DFT results

Ta2MoCO2 (space group Pm)
functional: HSE06 hybrid DFT
density of states within about 0.2 eV of the Fermi level: 0.343 states/eV per atom

Hg4BeSe2Te3 (space group No. 44)
functional: PET-OMat-S (machine-learned potential)
lowest optical phonon at the zone centre (negative if imaginary): 16.27 cm⁻¹